Te$_{2}$SO$_{7}$ [Pmn2$_{1}$]
functional: r2SCAN+rVV10
calculated band gap: 4.06 eV

Cu2BeGeS4 [I-42m]
functional: the study of doping limits (r2SCAN, against HSE06's band edges)
n-type doping limit below the conduction-band bottom: 0.84 eV
p-type doping limit above the valence-band top: 0.06 eV

Ca$_{4}$Ta$_{2}$O$_{9}$ [P-3c1], (0001)-oriented surface
functional: r2SCAN
semilocal electron affinity: -1.30 eV
semilocal ionisation energy: 3.81 eV

CePd₂Al₂ [No. 129]
functional: r2SCAN
energy of formation: -0.86 eV per atom

La3Ga [Pm-3m]
functional: PBEsol
density: 7.15 g/cm³
energy above competing phases: 36 meV/atom
states at Fermi level: 1.33 per eV per atom

YSc$_{2}$S$_{3}$ [P-3m1]
functional: r2SCAN
energy of formation: -2.15 eV per atom

BaBiO$_{3}$ [Pm-3m], (210)-oriented surface
functional: r2SCAN
surface energy: 0.58 J/m²

MgZn4Te5 [P3m1]
functional: G0W0 with spin-orbit coupling
calculated band gap: 2.36 eV

Ti$_{2}$Rh [I4/mmm]
functional: r2SCAN
root-mean-square Fermi velocity: 4.79 10⁵ m/s
plasma frequency along a: 4.29 eV
plasma frequency along b: 4.29 eV
plasma frequency along c: 3.25 eV

ordered Cd$_{0.25}$Zn$_{0.75}$Se [P-43m]
functional: r2SCANh
volume: 24.1 Å³ per atom

TiNi15Si24 [P3m1], (10-11) surface, no spin
functional: r2SCAN
surface energy: 1.59 J/m²

Y$_{5}$Sb$_{3}$ [P6$_{3}$/mcm]
functional: r2SCAN
shear modulus: 41 GPa
Young's modulus: 104 GPa

AcBiOTe$_{2}$ [P4/nmm]
functional: optB86b-vdW
volume: 30.4 Å³ per atom

La$_{17}$Sc$_{6}$MoO$_{36}$ [P1], (1-10)-oriented surface
functional: r2SCAN
remark: may be polar
surface energy: 1.04 J/m²

LiRhCu2 [Cmmm]
functional: r2SCAN
energy of formation: -0.08 eV per atom

CrTa$_{2}$S$_{6}$ [C2/m]
functional: r2SCAN+rVV10
density: 5.63 g/cm³
energy above competing phases: 11 meV/atom
cohesive energy: 5.40 eV/atom
states at Fermi level: 0.26 per eV per atom

MnIr8 [I4/mmm], (301) surface
functional: r2SCAN
adsorption energy of H by r2SCAN: -0.60 eV
adsorption energy of O by r2SCAN: 0.27 eV
adsorption energy of H less that of O by r2SCAN: -0.87 eV

La$_{6}$Ga$_{11}$TaO$_{28}$ [C2], ion: Bi3+, site: La2
functional: r2SCAN with spin-orbit coupling, ΔSCF scaled to measurement
energy of Bi³⁺'s A band in absorption: 4.146 eV

Cu2CdGeSeS3 [Cm]
functional: HSE06
calculated least direct gap: 1.41 eV
calculated band gap with spin-orbit coupling: 1.38 eV

GdNi$_{2}$Ge$_{2}$ [I4/mmm]
functional: r2SCAN
largest atomic moment: 7.12 μB
magnetisation: 0.00 T
size of the spin polarisation at Fermi level: 0.00 %
lead of parallel spins over the best other order: -9 meV per magnetic atom

CaBi$_{2}$O$_{6}$ [P-31m]
functional: r2SCAN
shear modulus: 43 GPa
Young's modulus: 112 GPa

Cu2ZnGeTe2S2 [C2], (31-1) surface
functional: r2SCAN+rVV10
remark: may be polar
surface energy: 0.58 J/m²

YZr$_{2}$Sn [P4/mmm]
functional: r2SCAN
mean energy of a set of vacancies: 1.46 eV

Sb$_{6}$O$_{8}$Te [R-3]
functional: HSE06
net moment: 0.00 μB per atom

Y$_{15}$VO$_{16}$(O$_{2}$)$_{8}$ [Cm]
functional: HSE06
calculated band gap: 4.15 eV

Er3Ag4Sn4 [Immm], (121) surface
functional: r2SCAN
adsorption energy of whole NH3 in r2SCAN: -1.35 eV

ZnMoTeO6 [P21212]
functional: r2SCAN+D4
net moment: 0.00 μB per atom

LaYO2(O2) [Cm]
functional: r2SCAN, of the electrons alone, at long wavelengths
birefringence: 0.110
refractive index: 2.010

Ti$_{3}$SnO [Cmcm]
functional: r2SCAN
elongation of the equilibrium shape: 1.17
flatness of the equilibrium shape: 1.14
share of the equilibrium shape on its main form of face: 52 %
mean surface energy of the equilibrium shape: 1.352 J/m²
formation energy of a 5 nm particle: -1.141 eV per atom
sphericity of the equilibrium shape: 0.90

BaTe$_{2}$F$_{10}$ [C2/c], (31-1)-oriented surface
functional: r2SCAN+rVV10
surface energy: 0.34 J/m²

ScIr$_{2}$In [P4/mmm], (111)-oriented surface
functional: r2SCAN
surface energy: 1.60 J/m²

InAsSe [Pnma]
functional: r2SCAN+rVV10
elongation of the equilibrium shape: 1.09
flatness of the equilibrium shape: 3.01
share of the equilibrium shape on its main form of face: 60 %
mean surface energy of the equilibrium shape: 0.37 J/m²
formation energy of a 5 nm particle: -0.313 eV per atom
sphericity of the equilibrium shape: 0.741